Simulation summary

Q: What does DD-PBE0 + transition-state theory with r2SCAN prefactors give for F_O in a-InGaZnO4 (cooling rate 3 K/ps) (site average) (remark: a learned potential made the glass; not checked against measurements; a lower hop is often missed; one hop doesn't show how mobile it is)?
A: The log10(rate/s⁻¹) of the lowest-barrier F hop to a new site, q = +1, T = 100 °C is -8.7, the log10(rate/s⁻¹) of the lowest-barrier F hop to a new site, q = +1, T = 250 °C is -2.4 and the log10(rate/s⁻¹) of the lowest-barrier F hop to a new site, q = +1, T = 400 °C is 1.1.

Q: What does HISS + transition-state theory with r2SCAN prefactors give for an O vacancy holding one H in amorphous In-Zn oxide (In:Zn = 1:2) (mean over sites) (remark: a learned potential made the glass; not checked against measurements; in r2SCAN it would probably ionise first at some sites)?
A: The log₁₀ Γ (Γ in s⁻¹), minimum-barrier hop from metal-bonded H to hydroxyl, charge +1, T = 250 °C is -0.5.

Task: estimate the DD-PBE0 + transition-state theory with r2SCAN prefactors result for O-vacancy defect in an a-Sn-Zn-O film composition of Sn:Zn = 2:1 (atomic) (site average) (remark: a learned potential made the glass; not checked against measurements; only 4 of 12 sites gave a value; in r2SCAN it would probably ionise first at most sites; a larger cell would probably lower r2SCAN's barrier at most sites).
Answer: log₁₀ Γv (Γv in s⁻¹), minimum-barrier vacancy hop, charge 0, T = 100 °C -18.1, log₁₀ Γv (Γv in s⁻¹), minimum-barrier vacancy hop, charge 0, T = 250 °C -8.8 and log₁₀ Γv (Γv in s⁻¹), minimum-barrier vacancy hop, charge 0, T = 400 °C -3.6

Task: estimate the DD-PBE0 + transition-state theory with r2SCAN prefactors result for interstitial molecular N2 in amorphous gallium zinc oxide (Ga:Zn = 1:2) (mean over sites beside voids) (remark: a learned potential made the glass; not checked against measurements; a lower hop is often missed; one hop doesn't show how mobile it is).
Answer: log₁₀(k/s⁻¹) of the lowest-barrier N2 migration hop at 100 °C, q = 0 -10.0, log₁₀(k/s⁻¹) of the lowest-barrier N2 migration hop at 250 °C, q = 0 -3.8 and log₁₀(k/s⁻¹) of the lowest-barrier N2 migration hop at 400 °C, q = 0 -0.3

Q: What does DD-PBE0 + transition-state theory with r2SCAN prefactors give for H interstitial in 4:1:1 (In:Sn:Zn) amorphous In-Sn-Zn oxide (site average) (remark: a learned potential made the glass; not checked against measurements; only 5 of 18 sites gave a value; in r2SCAN it would probably ionise first at some sites; a larger cell would probably lower r2SCAN's barrier at most sites)?
A: The log₁₀ Γ (Γ in s⁻¹), minimum-barrier hop from metal-bonded H to hydroxyl, charge -1, T = 100 °C is 3.4, the log₁₀ Γ (Γ in s⁻¹), minimum-barrier hop from metal-bonded H to hydroxyl, charge -1, T = 250 °C is 6.3 and the log₁₀ Γ (Γ in s⁻¹), minimum-barrier hop from metal-bonded H to hydroxyl, charge -1, T = 400 °C is 8.0.

Q: What does HSE06 (relaxed in HSE06) + transition-state theory with r2SCAN prefactors give for H interstitial in 1:1:1 (In:Ga:Sn) amorphous In-Ga-Sn oxide (site average) (remark: a learned potential made the glass; not checked against measurements)?
A: The log10 proton-transfer rate constant (s⁻¹) at 100 °C, O–H···O → O···H–O, lowest-barrier hop, q = +1 is 3.1, the log10 proton-transfer rate constant (s⁻¹) at 250 °C, O–H···O → O···H–O, lowest-barrier hop, q = +1 is 5.9 and the log10 proton-transfer rate constant (s⁻¹) at 400 °C, O–H···O → O···H–O, lowest-barrier hop, q = +1 is 7.5.

Task: estimate the HISS + transition-state theory with r2SCAN prefactors result for an H at an O vacancy site in amorphous In Sb oxide with In and Sb in the atomic ratio 5:1 (site average) (remark: a learned potential made the glass; not checked against measurements; in r2SCAN it would probably ionise first at some sites).
Answer: log10 hopping rate [s⁻¹], easiest (lowest-Ea) H hop among metals, charge +1, 100 °C -11.7, log10 hopping rate [s⁻¹], easiest (lowest-Ea) H hop among metals, charge +1, 250 °C -4.4 and log10 hopping rate [s⁻¹], easiest (lowest-Ea) H hop among metals, charge +1, 400 °C -0.4

Q: What does DD-PBE0 + transition-state theory with r2SCAN prefactors give for Cl interstitial in amorphous In-Ga-O (In:Ga = 1:5) (site average) (remark: a learned potential made the glass; not checked against measurements; a lower hop is often missed; one hop doesn't show how mobile it is)?
A: The log10(rate/s⁻¹) of the lowest-barrier Cl hop to a new site, q = -1, T = 100 °C is -4.5, the log10(rate/s⁻¹) of the lowest-barrier Cl hop to a new site, q = -1, T = 250 °C is 0.5 and the log10(rate/s⁻¹) of the lowest-barrier Cl hop to a new site, q = -1, T = 400 °C is 3.3.